HSE06 ΔSCF on r2SCAN+rVV10 geometries gives hydroxylated monoclinic HfO2(001), with 7.6 bridging OH per nm² (remark: its lab check passed, but had no case like this; its calibration, in a metal, may not carry over) a Hf 4f7/2 core-level binding energy of an interior atom about 5 Å below the surface (relative to vacuum, calibrated against one experimental peak) of 21.39 eV.